{"formula": "isolated neutral H–B diatomic system", "case": "lowest state found, E(AB) − E(A) − E(B)", "xc": "scalar-relativistic CCSD(T)", "remark": "not checked against measurements", "interaction energy (0.05 Å apart) [eV]": 1125.8, "interaction energy (0.07 Å apart) [eV]": 733.5, "interaction energy (0.1 Å apart) [eV]": 452.9, "interaction energy (0.125 Å apart) [eV]": 330.1, "interaction energy (0.15 Å apart) [eV]": 252.8, "interaction energy (0.2 Å apart) [eV]": 162.7}
{"formula": "bulk crystalline GaF3", "sg": "R-3c", "case": "etch reaction GaF3(s) + TMEDA(g) → GaF3(TMEDA)(g) (TMEDA = tetramethylethylenediamine)", "xc": "RPBE//r²SCAN+rVV10", "remark": "only r2SCAN+rVV10 has a lab check's verdict", "overall reaction energy per atom removed [eV]": -0.15}
{"formula": "bare Si(100) p(2×2) surface with tilted dimers", "case": "Cl atom (bonded to Al, and to Si of the surface; one of 2 alike) of intact adsorbed AlCl3, 0.85 nm⁻² coverage", "xc": "r²SCAN ΔSCF on r²SCAN+rVV10 geometries", "remark": "not checked against measurements", "core-level Cl 2p3/2 binding-energy shift (relative to Cl bonded to Al in gaseous AlCl3) [eV]": -1.55, "initial-state part of the Cl 2p3/2 shift (relative to Cl bonded to Al in gaseous AlCl3) [eV]": 1.02, "final-state (screening) part of the Cl 2p3/2 shift (relative to Cl bonded to Al in gaseous AlCl3) [eV]": -2.57}
{"formula": "isolated neutral K–In diatomic system", "case": "lowest state found, E(AB) − E(A) − E(B)", "xc": "scalar-relativistic r²SCAN", "remark": "not checked against measurements", "interaction energy (0.25 Å apart) [eV]": 9686.2, "interaction energy (0.3 Å apart) [eV]": 6454.4, "interaction energy (0.35 Å apart) [eV]": 4355.7, "interaction energy (0.4 Å apart) [eV]": 3057.5, "interaction energy (0.45 Å apart) [eV]": 2219.1, "interaction energy (0.5 Å apart) [eV]": 1655.2}
{"formula": "H2O adsorbed on bare 4H-SiC(11-20)", "case": "coverage 0.93 per nm², reacted: split into OH (on Si) and H (on C), 1 O-H bond opened", "xc": "HSE06-D3//r²SCAN+rVV10", "remark": "the same calculation in r2SCAN+rVV10 missed its lab check; other products may be lower", "reactive adsorption energy from the gas (negative if exothermic) [eV]": -3.39}
{"formula": "Ge dangling bond (backed by three Ge) with added H near the interface of GeO2 on Ge(001) (model 2)", "case": "d_int = 2.3 Å (in Ge, from interface #1)", "xc": "r²SCAN", "remark": "one site in one model; a lower structure may be missing; not checked against measurements", "binding energy (positive if bound) relative to interstitial H 8.6 Å into the Ge (Fermi level at the VBM of Ge) [eV]": 2.01, "binding energy (positive if bound) relative to interstitial H 8.6 Å into the Ge (Fermi level at mid-gap of Ge) [eV]": 2.01, "binding energy (positive if bound) relative to interstitial H 8.6 Å into the Ge (Fermi level at the CBM of Ge) [eV]": 1.83}
{"formula": "parallel MoSe2 bilayer at 50% of the in-plane displacement from AbA BcB to AbA CaC", "case": "strain: -4% biaxial, stacking order: bottom → top, anions: uppercase", "xc": "r²SCAN+rVV10", "remark": "not checked against measurements", "energy relative to AbA BcB stacking [meV per unit cell]": 12.37, "interlayer spacing between the facing atomic planes [Å]": 3.430}
{"formula": "Si0.5Ge0.5(100)-(2×1), one H per dimer atom, with 0.8 H per nm² then replaced by I", "case": "removal of one surface atom as GeI(g), 1.23 nm² supercell", "xc": "rev-vdW-DF2//r²SCAN+rVV10", "remark": "not checked against measurements; an upper bound; one random arrangement of the alloy", "removal energy (at the easiest site found, with any ligands taken from the surface) [eV]": 4.77}
{"formula": "bare TiN(100) surface", "case": "bis(ethylcyclopentadienyl)ruthenium adsorbed on a full inhibitor layer of butyltrihydroxysilane (bound by Si(nBu)(OH)3 → SiC4H11O3* + ½ H2; 5.6 per nm²), 1.78 nm² supercell, gas pressure 10 Pa", "xc": "transition-state theory on optB88-vdW//r²SCAN+rVV10", "remark": "not checked against measurements; its electronic state is in doubt; with estimated vibrations", "log10 of the equilibrium fractional coverage by the intact molecule, ignoring reactions (250 °C)": -8.9}
{"formula": "Dy2O3", "sg": "Ia-3", "case": "W on Dy's site, on the 8a site with 6 O neighbours at a mean 2.28 Å", "xc": "r²SCAN with HSE06 band edges", "remark": "spin-orbit coupling matters here, and is left out; less sure for a partly filled d or f shell; a charge may not be stable; the host's gap may be too narrow", "transition level above valence band (0/-1) [eV]": 5.43, "transition level below conduction band (0/-1) [eV]": 0.02}
{"formula": "gas-phase reaction MoO2 → MoO + O", "xc": "ωB97M-V//PBE0-D3(BJ) in PySCF", "remark": "not checked against measurements", "bond dissociation enthalpy at 298 K [kJ/mol]": 613.8}
{"formula": "m-ZrO2 (111) slab in vacuum (P21/c, 5 cation layers)", "case": "substitutional NH on O sites, 2 per side per 49 Å² cell", "xc": "PBEsol on r²SCAN+rVV10 geometries", "remark": "not checked against measurements", "surface energy (mean of both faces, relative to the crystal and free NH3 and H2O at 0 K) [J/m2]": 1.85, "energy relative to the bulk monoclinic (P21/c) phase and free NH3 and H2O at 0 K [meV per cation]": 572.1, "energy change from the bare film (per O replaced by NH, taking up NH3 and giving off H2O, negative if favorable) [eV]": 0.882}
{"formula": "reaction H2* + Cl* → HCl* + H* on Al-terminated θ-CuAl2(001)", "xc": "rev-vdW-DF2", "remark": "this method missed its lab check", "activation barrier from the separately adsorbed reactants [eV]": 1.44}
{"formula": "gas-phase addition pathway from MoOCl4 + H2O to Mo(OH)2Cl4", "xc": "transition-state theory with Eckart tunneling on ωB97M-V//ωB97X-D3(BJ)", "remark": "not checked against measurements; may be far slower at low pressure", "log10 of the rate constant in cm³ molecule⁻¹ s⁻¹ (100 °C, high-pressure limit)": -30.6, "log10 of the rate constant in cm³ molecule⁻¹ s⁻¹ (200 °C, high-pressure limit)": -27.1, "log10 of the rate constant in cm³ molecule⁻¹ s⁻¹ (300 °C, high-pressure limit)": -24.7, "log10 of the rate constant in cm³ molecule⁻¹ s⁻¹ (400 °C, high-pressure limit)": -22.9}
{"formula": "AlN", "sg": "P63mc", "case": "slip by [0001] on (10-10), between atomic planes 1.79 Å apart", "xc": "r²SCAN", "remark": "not checked against measurements; a relaxation didn't converge; the crystal came apart on this path, so it's no barrier to slip", "unstable stacking fault energy (relaxed only along the normal) [mJ/m²]": 5402, "fraction of the slip at the energy's maximum (relaxed only along the normal)": 0.44, "greatest restoring stress (relaxed only along the normal) [GPa]": 48.52}
{"formula": "amorphous SiO2 with 4.1 OH per nm²", "case": "reaction O-H* + SiH2I2 → O-SiHI2* + H2 (first ligand exchange), 1.45 nm² cell", "xc": "rev-vdW-DF2//r²SCAN+rVV10", "remark": "r2SCAN+rVV10 missed its lab check on barriers; a lower path may exist; one patch of a glass that a learned potential made", "activation barrier (from the adsorbed state) [eV]": 1.33, "transition-state energy (relative to the separated reactants) [eV]": 0.59, "reverse barrier (from the adsorbed products) [eV]": 1.85, "overall barrier (largest rise from any state to a later one, desorption included) [eV]": 1.33}